Within r²SCAN+rVV10, C2HCl5 (P2_1/c, monoclinic) is found to have a me* of 2.80 mₑ. BiMnTeO6 (P2_1/c, monoclinic) was studied in r²SCAN+U, where its me* equals 3.20 mₑ. PbSeO3 (P2_1/m, monoclinic) was studied in r2SCAN, where its me* equals 0.54 mₑ. C12H10CuIN4 (P-1, triclinic) was studied in r²SCAN+rVV10, where its me* equals 3.30 mₑ. KRuH2Br8 (C2/m, monoclinic) was studied in r²SCAN+rVV10, where its me* equals 1.30 mₑ. CsY2InS4 (P-6m2, hexagonal) was studied in r²SCAN+rVV10, where its me* equals 0.77 mₑ. Within r2SCAN, Pb2As3O6Br (P21/m) is found to have a me* of 1.00 mₑ. RbCaMnBr5 (C2/c, monoclinic) was studied in r²SCAN+U+rVV10, where its me* equals 1.60 mₑ. Within r²SCAN+rVV10, KF·4H2O (P2_1/c, monoclinic) is found to have a me* of 0.58 mₑ. Ca3Fe2Hf2SiO12 (I41/acd) was studied in r²SCAN+U, where its me* equals 46.00 mₑ. CaAlAsO (P63mc) was studied in r2SCAN, where its me* equals 0.33 mₑ. BaTcF6 (R-3, rhombohedral) was studied in r2SCAN, where its me* equals 9.80 mₑ. Within r²SCAN+rVV10, C8H8N6O3 (P-1, triclinic) is found to have a me* of 4.30 mₑ. Within r²SCAN+U, Ba2Mn(OH)6 (P2_1/c, monoclinic) is found to have a me* of 0.44 mₑ. Within HSE06, Ba7Ir6O19 (C2/m, monoclinic) is found to have a me* of 10.00 mₑ. Within r²SCAN+U, Sr3ZnCoO6 (P-1, triclinic) is found to have a me* of 15.00 mₑ. Within r²SCAN+rVV10, CdGaSbS (R3m, rhombohedral) is found to have a me* of 0.13 mₑ. FrTiPo2 (C2/c) was studied in r²SCAN+rVV10, where its me* equals 1.60 mₑ. KIr(PO4)2 (C2/m) was studied in r2SCAN, where its me* equals 3.80 mₑ. Within r2SCAN, ScSi4B18C (C2/m, monoclinic) is found to have a me* of 0.84 mₑ. C12H8AgN3O5 (P-1) was studied in r²SCAN+rVV10, where its me* equals 2.60 mₑ. Within r²SCAN+rVV10, C9H11BrN2O4 (P2_1, monoclinic) is found to have a me* of 7.20 mₑ. Within r²SCAN+U+rVV10, CuFe2Cl8 (C2/m, monoclinic) is found to have a me* of 24.00 mₑ. Within r²SCAN+U, Ni(NO3)2 (R-3, rhombohedral) is found to have a me* of 26.00 mₑ. Na2ZnGeO4 (Pc, monoclinic) was studied in r2SCAN, where its me* equals 0.39 mₑ. Within r²SCAN+rVV10, Cd3In2Br8 (C2/m, monoclinic) is found to have a me* of 0.53 mₑ. K3Ag(SO4)2 (P-3m1, trigonal) was studied in r2SCAN, where its me* equals 0.64 mₑ. CsYMnSe3 (Cmcm) was studied in r²SCAN+rVV10, where its me* equals 2.50 mₑ. Within r²SCAN+rVV10, CdF2·H2O (Cmc2_1, orthorhombic) is found to have a me* of 0.43 mₑ. Within r²SCAN+rVV10, CsPuSe2 (R-3m) is found to have a me* of 9.80 mₑ. 8H perovskite NaBa4Ru3O12 was studied in r2SCAN, where its me* equals 5.80 mₑ. Within r²SCAN+rVV10, CsKUS3 (C2/c, monoclinic) is found to have a me* of 11.00 mₑ.